First-principles data

At the r2SCAN level, CuAu6In in P4/mmm shows a CIE L* of 79, a color coordinate a* of 13, a CIE b* of 4 and a C* value in CIELAB color space of 14.
According to r²SCAN+rVV10, PoI in C2/m has a n(Po 6p) per atom summed over filled states of 3.7, a mean energy of the filled polonium 6p states measured from the valence band edge of -2.92 eV, a n(I 5p) per atom summed over filled states of 5.3 and a mean energy of the filled iodine 5p states measured from the valence band edge of -1.78 eV.
According to r2SCAN, Y2Zn2Sn in P4/mbm has a bare intraband plasma frequency ħω_p of 2.86 eV, a minimum unscreened plasma energy over polarizations of 2.81 eV, a lowest-energy plasmon of 13.70 eV, a solar absorptance α_s (opaque) of 44 %, a visible light transmittance of a 10 nm film of 21 % and an energy width ΔE of the hyperbolic window of 0.00 eV.
At the r²SCAN+U+rVV10 level, MnHfF6 in C2/m shows a conduction-band effective mass of 0.68 m_0.
At the HSE06 level, ordered TlI0.4Br0.6 in C2/m shows a calculated bandgap of 2.58 eV.
At the r2SCAN level, TaMoIrPt in Pmmm shows a ⟨q_Bader⟩(Ta) of 1.44 e, a ⟨q_Bader⟩(Mo) of 0.64 e, a ⟨q_Bader⟩(Ir) of -0.98 e and a ⟨q_Bader⟩(Pt) of -1.10 e.
According to r2SCAN, MgPd4Ga2 in Cc has a density of states at the Fermi level of 0.29 per eV per atom.
According to r2SCAN, La14AlSn in P4/mmm has a net magnetization of 0.00 μ_B/atom.